Computed values

α-cristobalite SiO2(101) with 4.9 Si-CH3 per nm², etch step (*O)3Si(CH3) + HCl(g) → (*O)3SiCl + CH4(g) (HCl replacing CH3), A_cell = 1.63 nm² by RPBE//r2SCAN+rVV10 (remark: not checked against measurements) -> reactant adsorption energy (negative if bound) 0.03 eV, E_rxn (non-interacting products minus non-interacting reactants) -1.06 eV, ΔE_rxn from isolated reactants to adsorbed products (before desorption) -0.99 eV, E_des of the gaseous product -0.07 eV
3C-silicon carbide in F-43m, No. 216, complex formed by a carbon-site vacancy and a carbon-site vacancy (VC–VC), 3C polytype, charge +1, spin 1/2, about Cs symmetry, nucleus: C with 4 Si at 1.87 to 2.02 Å, 3.43 Å from the atom with the most spin, mean of 2 alike by DD-PBE0 on HSE06 geometries -> isotropic HFCC for ¹³C 37.9 MHz, ¹³C anisotropic hyperfine parameter b (A∥ = a + 2b) 4.48 MHz, Voronoi spin population of the atom 0.047 electrons
Ga-site Al with added F close to the a-Al2O3/a-InGaZnO4 interface, 0.4 angstroms inside the InGaZnO4 (amorphous) from interface 1 by HSE06 (remark: one site in one model; the glass itself may hold the carrier; includes a wider rearrangement of the stack; this method missed its lab check) -> +2/-1 trap level above the valence band edge of amorphous InGaZnO4 1.72 eV
gaseous InCl2(NMe3), name: dichloro(trimethylamine)indium by ωB97M-V//ωB97X-D3(BJ) -> change in cation energy upon geometry optimization from the neutral structure -1.06 eV, energy of the relaxed anion relative to the anion at the neutral geometry -0.82 eV
Ga dangling bond back-bonded to three N atoms near the Si3N4/GaN(1-100) interface, 0.7 Å into the GaN from interface 1, total charge 0, reaction: Ga• + H2 → Ga-H + H by r2SCAN+rVV10 (remark: one path at one site in one model; not checked against measurements) -> formation energy of the initial state from the neutral dangling bond and gas-phase H2 0.45 eV, reaction energy ΔE_r with non-interacting reactants and non-interacting products 1.59 eV
unsupported 8-cation-layer (110) slab cleaved from ferroelectric o-HfO2 (Pca21), polar axis: c, adsorbed H2O: 5 per face, cell area: 36 Å² by r2SCAN+rVV10 (remark: not checked against measurements; some molecules are loosely bound and turn easily; sensitive to the arrangement of H) -> expansion (+) or contraction (−) of the 7–8 cation layer spacing relative to bulk (numbering starts at the face with the higher vacuum level) 2.0 %
an isolated pair of neutral S and Sn atoms, lowest electronic state found, relative to the separate atoms by scalar-relativistic Hartree-Fock (remark: not checked against measurements) -> interaction energy at a separation of 1.2 Å 57.52 eV, interaction energy at a separation of 1.3 Å 38.27 eV, interaction energy at a separation of 1.4 Å 24.69 eV, interaction energy at a separation of 1.5 Å 15.09 eV, interaction energy at a separation of 1.6 Å 8.414 eV, interaction energy at a separation of 1.8 Å 0.920 eV
gaseous IrF3(NH2)⁺, triplet, cation of: amidotrifluoroiridium by ωB97M-V//ωB97X-D3(BJ) (remark: a ground state's spin is unsure; spin-contaminated) -> electronic energy difference (singlet minus triplet) 0.08 eV
clean Rh(111), surface Rh atom (bonded to 9 Rh, and to Ru of the adsorbate; level with the adsorbate-free surface's top heavy atom) beside intact adsorbed RuO4, adsorbed at an areal density of 1.01/nm² by r2SCAN+rVV10 (remark: partly dissociated, with a bond stretched by over 18%; at best metastable, as a reacted form is lower) -> smallest bonded Rh–Rh distance 2.58 Å, maximum Rh–Rh bond length 2.91 Å, Rh–Ru bond length to the adsorbate 2.40 Å
magnesium oxide, complex formed by substitutional boron on the magnesium site and substitutional sodium on the magnesium site (BMg–NaMg), charge 0, Cs symmetry, atom: the defect's Na, with 6 O and 1 B as neighbours by r2SCAN -> Einstein frequency along the stiffest axis (all other atoms fixed) 393 cm-1, second-highest vibrational wavenumber from the single-atom partial Hessian (all other atoms frozen) 342 cm-1, Einstein wavenumber along the softest principal axis (all other atoms fixed) 323 cm-1
tetragonal tungsten disilicide in I4/mmm, No. 139, C11b phase, (100) equibiaxial tensile strain, relaxed along the plane normal by r2SCAN -> perpendicular strain ε_⊥ at an in-plane biaxial strain of 0.8% -0.4 %, perpendicular strain ε_⊥ at an in-plane biaxial strain of 2% -0.9 %, perpendicular strain ε_⊥ at an in-plane biaxial strain of 4% -1.8 %, perpendicular strain ε_⊥ at an in-plane biaxial strain of 6% -2.7 %, perpendicular strain ε_⊥ at an in-plane biaxial strain of 8% -3.7 %
bare Cu(111), MoCl5 adsorbed, 0.88 nm² cell by rev-vdW-DF2//r2SCAN+rVV10 (remark: this method missed its lab check on desorption) -> molecular E_ads, negative for exothermic adsorption -2.63 eV
the N-terminated rock-salt TiN(111) / fcc Rh(111) junction, listed from the bottom up, matched at 7:9 surface cells, strained by up to 0.9%, each crystal's close-packed rows turned from the last one's by 19° by PBEsol (remark: the same calculation in r2SCAN missed its lab check; an idealized interface) -> W_ad (Rh on TiN) 2.48 J m-2
perovskite CaZrO3, (111) film at 0% biaxial strain, space group P21/c, pseudocubic axes a ≤ b ≤ c by PBEsol (remark: not checked against measurements) -> cell parameter a 3.971 Å, lattice constant b 4.015 Å, unit cell parameter c 4.015 Å, cell volume per formula unit 64.02 Å3, average bond angle at the anions bridging octahedra 145.2 °, greatest deviation of any interaxial angle from 90° 0.7 °
amorphous In-Ga-Zn-O (In:Ga:Zn = 2:2:1), O atom (bonded to 2 Ga and 1 Zn; 3.81 Å from the defect) at interstitial H (charge +1; as a hydroxyl; nearest metals Ga at 2.4 Å, In at 2.5 Å, Zn at 2.8 Å, Ga at 2.9 Å and In at 3.4 Å) by r2SCAN (remark: such values missed their lab check; a learned potential made the glass) -> electric quadrupole coupling constant C_Q of the O-17 nucleus 5.04 MHz, quadrupolar asymmetry 0.56
surface reaction Al(CH3)2F(ads) → Al(CH3)F(ads) + CH3(ads) on IrAl(110) by non-spin-polarized r2SCAN+rVV10//rev-vdW-DF2 (remark: the same calculation in rev-vdW-DF2 missed its lab check; these minima needn't be the lowest) -> intrinsic forward barrier from the minimum immediately before the transition state 0.185 eV, reverse activation barrier from the local minimum immediately after the transition state 0.297 eV
gaseous GaCl2(NH3), name: amminedichlorogallium by ωB97M-V//ωB97X-D3(BJ) (remark: not checked against measurements) -> ionization energy without geometry relaxation 7.99 eV, adiabatic IP 6.64 eV, vertical electron affinity (VEA) 1.40 eV, adiabatic electron affinity (anion is a weakly bound complex of fragments) 2.47 eV, VDE of the anion (dissociated into weakly bound fragments) 3.98 eV
tetragonal Y4Co3Ga16 in P4/mmm, No. 123, cell and coordinates from the r²SCAN meta-GGA by r2SCAN with spin–orbit coupling -> ballistic-limit conductance per cross-sectional area, current crossing the (001) plane 0.0925 ×10¹⁵ S/m², ballistic-limit conductance per cross-sectional area, current crossing the (100) plane 0.223 ×10¹⁵ S/m², ballistic-limit conductance per cross-sectional area, current crossing the (110) plane 0.215 ×10¹⁵ S/m², ballistic-limit conductance per cross-sectional area, current crossing the (101) plane 0.204 ×10¹⁵ S/m², ballistic-limit conductance per cross-sectional area, current crossing the (111) plane 0.204 ×10¹⁵ S/m²
the gas-phase protolysis SiHCl3 + HCOOH → SiCl3OCHO + H2 by transition-state theory with Eckart tunneling on ωB97M-V//ωB97X-D3(BJ) (remark: this method missed its lab check on rates) -> log₁₀[k_∞(100 °C)/(cm³ molec⁻¹ s⁻¹)] -28.3, log₁₀[k_∞(200 °C)/(cm³ molec⁻¹ s⁻¹)] -25.4, log₁₀[k_∞(300 °C)/(cm³ molec⁻¹ s⁻¹)] -23.5, log₁₀[k_∞(400 °C)/(cm³ molec⁻¹ s⁻¹)] -22.1
NiSi2 in Fm-3m, Nb on Ni's site by r2SCAN (remark: not checked against measurements) -> isotropic elastic dipole (positive for lattice expansion) 16.2 eV
orthorhombic Ag3Sn in Pmmn, No. 59, [100](010) slip, interplanar spacing at the slip plane 2.40 Å, lattice parameters b < c < a by RPBE on r2SCAN geometries (remark: not checked against measurements) -> unstable stacking energy, atoms relaxed only perpendicular to the fault plane 310 mJ/m²
gas-phase reaction AlCl2(OH) → AlCl(OH) + Cl by a collision-limit estimate on ωB97M(2)//PBE0-D3(BJ) (remark: not checked against measurements) -> upper bound on log10(k∞/s⁻¹) at 200 °C -36.8, upper bound on log10(k∞/s⁻¹) at 300 °C -27.5, upper bound on log10(k∞/s⁻¹) at 400 °C -20.9
amorphous In-Ga-Zn oxide (In:Ga:Zn = 1:1:2), Zn atom (bonded to 4 O; 3.06 Å from the defect) at interstitial H (charge +1; as a hydroxyl; nearest metals Zn at 2.5 Å, Zn at 2.6 Å, In at 2.7 Å, In at 2.8 Å and Ga at 2.9 Å) by r2SCAN (remark: not checked against measurements; a learned potential made the glass; includes a lasting rearrangement of the glass; without the cell's charged background, about 0.2 eV higher per unit of positive charge; with the core hole its sign may differ) -> initial-state ΔBE(Zn 1s) vs. the Zn mean in the defect-free film -0.21 eV, change in the atom's initial-state Zn 1s binding energy on introducing the defect -0.14 eV
unsupported 8-cation-layer (100) slab cleaved from ferroelectric o-Hf0.5Zr0.5O2 (Pca21), polar axis ∥ c, alternating Hf/Zr planes, relaxed in-plane cell, as-cut areas, clean, +/− faces from as-cut P by one-shot HSE06 on r2SCAN+rVV10 orbitals and geometries (remark: not checked against measurements; the film left that phase as it relaxed, and what it became depends on the search) -> surface excess energy per unit area relative to the parent crystal, averaged over both sides 1.116 J m-2, energy difference E − E_m (m: bulk monoclinic P21/c phase) 288.2 meV per cation